Computed values

r2SCAN+rVV10 predicts that Fe₂BaSe₄ (I4/m) has a calculated lowest direct bandgap of 1.29 eV.

HSE06+D3 gives BiLaCs₂Se₄ (R3̄m) a net spin moment of 0.00 μB/atom.

r2SCAN meta-GGA gives Na₄Si₂As₂O₃ (P321) a cell volume per atom of 18.4 Å^3/atom.

Experiment gives AgGaS2 (I-42d) a band gap of 2.7 eV. HSE06 hybrid DFT predicts that silver gallium sulfide (AgGaS₂) (P4̄m2) has a calculated electronic band gap of 1.78 eV.